formula & case & theory & mean 2D Young's modulus [N/m] \\
\hline
WSeTe & freestanding sheet & Stillinger-Weber (force field) & 102.2 \\
PbFI & freestanding sheet & PET-OMAD-S (machine-learned potential) & 40.58 \\